Calculated properties

Task: estimate the r2SCAN+rVV10 result for the reaction Hf(NMe2)4 → Hf(NMe2)3* + NMe2* (Hf(NMe2)4 = tetrakis(dimethylamido)hafnium) at a full inhibitor layer of butanal (bound by butanal → C4H7O* + ½ H2; 4.0 per nm²), less one molecule per cell, on bare W(110) (1.48 nm² cell).
Answer: Bader charge of the reacting W atom at the transition state 0.39 e, Bader charge of the reacting Hf atom at the transition state 2.44 e and Bader charge of the reacting N atom at the transition state -1.17 e